Calculated properties

Calculations on an O atom (bonded to 1 In, 1 Ga and 1 Zn at 1.79 to 2.07 Å) in a-InGaZnO₄ obtained at a quenching rate of 270 K ps⁻¹ (defect-free quenched configuration #4) with DFT (r2SCAN) (remark: such values missed their lab check; a learned potential made the glass) yield a NQCC C_Q for ¹⁷O of 5.86 MHz and a quadrupolar asymmetry of 0.63.